DFT results

compound  system  method  remark  result
amorphous SiO2 with 4.1 OH/nm²  bis(N,N'-diisopropylacetamidinato)manganese adsorbed on a full inhibitor layer of (dimethylamino)trimethylsilane (bound by SiMe3(NMe2) + H* → SiC3H9* + C2H7N; 2.8 per nm²), less one molecule per cell,, 1.45 nm² periodic slab model  transition-state theory on ωB97M-V//r2SCAN+rVV10  not checked against measurements; crowded by its periodic images; one patch of a glass that a learned potential made; the slab has a lower form; with estimated vibrations  E_a(molecular desorption, 250 °C) in the Arrhenius rate law 0.93 eV; log10 of the rate coefficient for molecular desorption in s⁻¹ at 150 °C 8.9; log10 of the rate coefficient for molecular desorption in s⁻¹ at 250 °C 11.0; log10 of the rate coefficient for molecular desorption in s⁻¹ at 350 °C 12.4
F/TiN(111) (1 ML, adsorbed at the next-layer N sites)  tetrakis(ethylmethylamido)hafnium adsorbed, 0.93 nm² periodic slab model  r2SCAN+rVV10  not checked against measurements; crowded by its periodic images  non-dissociative adsorption energy (negative if bound) -0.98 eV
hydroxylated monoclinic HfO2(-111), with 2.3 terminal OH and 2.3 bridging OH per nm²  reaction O-H* + Ru(dmbd)(CO)3 → O-Ru(CO)3(dmbd·H)* (Ru(dmbd)(CO)3 = tricarbonyl(2,3-dimethylbutadiene)ruthenium), 1.31 nm² cell  r2SCAN+rVV10  -  H–C separation at the saddle point for the bond that forms 1.15 Å; Ru–O separation at the saddle point for the bond that forms 3.03 Å; d_TS(O–H) of the bond cleaved in the reaction 1.89 Å; lower bound for the imaginary normal-mode frequency of the first-order saddle point 54 cm^-1
disordered RuO2 layer on Ru(0001), with 3.8 OH per nm² (a model of ruthenium's native oxide)  reaction O-H* + Hf(NEtMe)4 → O-Hf(NEtMe)3* + HNEtMe (Hf(NEtMe)4 = tetrakis(ethylmethylamido)hafnium), A = 1.57 nm², P = 10 Pa  transition-state theory on rev-vdW-DF2//r2SCAN+rVV10  this method missed its lab check on sticking probabilities; a by-product's leaving isn't counted; a lower path may exist; a lower, reacted state exists; a structure isn't fully relaxed; assumes that the by-product leaves before the product settles; includes a change of the surface's moments; includes a rearrangement of the surface; its electronic state is in doubt; one patch of a glass that a learned potential made; the product can fall back, so it assumes a further step that takes 1 s; with estimated vibrations  log10 of the net turnover frequency in s⁻¹ at 150 °C, neglecting competing reactions 4.1; log10 of the net turnover frequency in s⁻¹ at 250 °C, neglecting competing reactions 4.1; log10 of the net turnover frequency in s⁻¹ at 350 °C, neglecting competing reactions 4.0; log10 of the net turnover frequency in s⁻¹ at 450 °C, neglecting competing reactions 4.0
pristine Ru(10-10)  HfCl4 adsorbed on a full inhibitor layer of (dimethylamino)trimethylsilane (bound by SiMe3(NMe2) → SiC5H14N* + ½ H2; 2.2 per nm²), less one molecule per cell,, A = 0.92 nm², P = 10 Pa  transition-state theory on r2SCAN+rVV10  not checked against measurements; r2SCAN+rVV10's magnetism here may be an artefact; with estimated vibrations  log10 of the equilibrium fractional coverage by the intact molecule at 250 °C, ignoring reactions 0.0
pristine W(110)  reaction SiH3(NiPr2) → SiH3* + NiPr2* (SiH3(NiPr2) = (diisopropylamino)silane) at a full inhibitor layer of aniline (bound by aniline → C6H6N* + ½ H2; 2.7 per nm²), 1.48 nm² periodic slab model  rev-vdW-DF2//r2SCAN+rVV10  not checked against measurements; from a constrained structure, not a true saddle; the inhibitors move aside, over an unknown barrier  transition-state energy relative to the separated reactants 1.71 eV; activation energy from the adsorbed state 3.21 eV; shift of the transition-state energy by the inhibitor, inhibited less uninhibited surface, each at its best site 4.32 eV
H-terminated Si0.5Ge0.5(100)-(2×1) (one H per dimer atom)  reaction PH2(tBu) → PH2* + tBu* (opening one of the surface's Si-Ge bonds; PH2(tBu) = (tert-butyl)phosphine), A = 1.22 nm², P = 10 Pa  transition-state theory on optB88-vdW//r2SCAN+rVV10  r2SCAN+rVV10 missed its lab check on sticking probabilities; a lower path may exist; one random arrangement of the alloy; with estimated vibrations  log10 of the net turnover frequency in s⁻¹ at 150 °C, neglecting competing reactions -19.5; log10 of the net turnover frequency in s⁻¹ at 250 °C, neglecting competing reactions -15.8; log10 of the net turnover frequency in s⁻¹ at 350 °C, neglecting competing reactions -13.2; log10 of the net turnover frequency in s⁻¹ at 450 °C, neglecting competing reactions -11.6
distorted bare cubic TaN(100) surface  reaction HfCpCl3 → C5H4Cl3Hf* + H* (by C-H scission, on the surface's metal atoms; HfCpCl3 = trichloro(cyclopentadienyl)hafnium), 1.54 nm² periodic slab model  optB88-vdW//r2SCAN+rVV10  r2SCAN+rVV10 missed its lab check on barriers; its electronic state is in doubt; the ideal slab's distortion is peculiar to this cell  activation energy from the adsorbed state 1.19 eV